{"formula": "tetragonal Ba₂AgZn₃Bi₄", "sg": "P-4m2", "xc": "r2SCAN+rVV10", "average interband ε₂ between 800 and 2500 nm": 13}
{"formula": "Na2NpMoO6", "sg": "P21/c", "xc": "r2SCAN+U", "formation enthalpy [eV/atom]": -2.43}
{"formula": "V2MoAl", "sg": "P4/mmm", "xc": "r2SCAN", "Drude plasma frequency [eV]": 3.54, "RMS Fermi velocity [×10⁵ m/s]": 3.11, "product of electrical resistivity ρ and carrier mean free path λ [×10⁻¹⁶ Ω m²]": 14.0, "smallest intraband plasma frequency [eV]": 3.20, "highest plasma frequency ωp in any direction [eV]": 4.13, "resistivity–mean free path product along the best axis [×10⁻¹⁶ Ω m²]": 11.4}
{"formula": "rhombohedral Na₆CdF₁₂", "sg": "R-3", "xc": "r2SCAN", "magnetic polarization J [T]": 0.18, "spin polarization of the density of states at the Fermi level [%]": -100}
{"formula": "CaIr4In2Ge4", "sg": "I-42m", "xc": "r2SCAN", "magnitude of the In quadrupole coupling constant [MHz]": 442, "highest In NQR frequency [MHz]": 72.1, "main component Vzz of the EFG tensor at Ge [×10²¹ V/m²]": -19.2, "quadrupole asymmetry parameter for germanium": 0.02, "magnitude of the Ge quadrupole coupling constant [MHz]": 91.0, "highest Ge NQR frequency [MHz]": 15.2}
{"formula": "CaAg(SO4)2", "sg": "P-1", "xc": "r2SCAN", "maximum spin moment within an atomic sphere [μ_B]": 0.45}
{"formula": "monoclinic potassium erbium tungstate", "xc": "r2SCAN", "me* (5° from [10−1]) [m₀]": 2.2, "me* (20° from [101]) [m₀]": 3.5, "electron effective mass along the b axis [m₀]": 28}
{"formula": "cubic Cu₆TiGeS₈", "sg": "F-43m", "xc": "r2SCAN", "Drude plasma frequency [eV]": 1.54, "RMS Fermi velocity [×10⁵ m/s]": 1.31, "product of electrical resistivity ρ and carrier mean free path λ [×10⁻¹⁶ Ω m²]": 30.3}
{"formula": "β-silver carbonate", "xc": "r2SCAN", "number of electrons in occupied 4d states per Ag atom": 9.9, "mean energy of the filled silver 4d states measured from the valence band edge [eV]": -2.66, "number of electrons in occupied 2p states per C atom": 1.4, "mean energy of the filled carbon 2p states measured from the valence band edge [eV]": -7.41, "number of electrons in occupied 2p states per O atom": 4.8, "mean energy of the filled oxygen 2p states measured from the valence band edge [eV]": -4.74}
{"formula": "monoclinic Mn₂O₂(CN₂)", "sg": "C2/m", "xc": "r2SCAN", "formation enthalpy [eV/atom]": -0.94}
{"formula": "monoclinic Rb₅GaBr₆", "sg": "C2/m", "xc": "r2SCAN+rVV10 shifted to the HSE06 gap", "direct-transition absorption onset at α = 1 × 10⁴ cm⁻¹ [eV]": 4.82, "calculated blueshift of the absorption onset from the bandgap [eV]": 0.01, "direct-transition absorption onset at α = 10 × 10⁴ cm⁻¹ [eV]": 4.97, "direct absorption coefficient at 589 nm [per μm]": 0.00, "maximum theoretical PV efficiency for a 0.5-micrometer-thick absorber (direct absorption only) [%]": 0.0}
{"formula": "NiV2Se4S2", "sg": "C2/m", "xc": "r2SCAN+rVV10", "average QTAIM charge of Ni [e]": 0.42, "average QTAIM charge of V [e]": 1.44, "average QTAIM charge of Se [e]": -0.49, "average QTAIM charge of S [e]": -0.68}
{"formula": "orthorhombic Co₃Rh₃Pt₂", "sg": "Pmmm", "xc": "r2SCAN", "shortest Co–Rh distance [Å]": 2.62, "shortest Co–Pt distance [Å]": 2.63, "NN Rh–Rh separation [Å]": 2.67}
{"formula": "Ca2Pt4Ga3Ge", "sg": "P-4m2", "xc": "r2SCAN", "Fermi-level DOS including spin-orbit effects [per eV per atom]": 0.46}
{"formula": "trigonal ScCrTeO₆", "sg": "P-31c", "xc": "r2SCAN+U", "stiffness matrix element C11 [GPa]": 346, "stiffness matrix element C12 [GPa]": 140, "stiffness matrix element C13 [GPa]": 116, "stiffness matrix element C33 [GPa]": 221, "stiffness matrix element C44 [GPa]": 104, "stiffness matrix element C15 [GPa]": 7.0}
{"formula": "ScPt2Au", "sg": "P4/mmm", "xc": "r2SCAN", "number of electrons in occupied 3d states per Sc atom": 1.8, "normalized first moment of the occupied Sc 3d projected density of states about EF [eV]": -3.99, "number of electrons in occupied 5d states per Pt atom": 9.1, "normalized first moment of the occupied Pt 5d projected density of states about EF [eV]": -3.94, "number of electrons in occupied 5d states per Au atom": 9.6, "normalized first moment of the occupied Au 5d projected density of states about EF [eV]": -5.74}